wurtzite aluminum nitride [P63mc], Na at the Al position by DD-RSH-CAM → Na–N nearest-neighbour bond length for charge 0 2.15 Å, displacement of Na from the lattice site in charge state 0 0.07 Å